Simulation summary

PBEsol, quasi-harmonic to first order run on MgCo (space group Fd3̄m) finished: mean linear thermal expansion at 300 K by PBEsol = 15.4 10⁻⁶/K, mean linear thermal expansion from 300 to 1000 K by PBEsol = 16.5 10⁻⁶/K, mean Grüneisen parameter at 300 K by PBEsol = 1.40, thermal pressure coefficient at 300 K by PBEsol = 3.72 MPa/K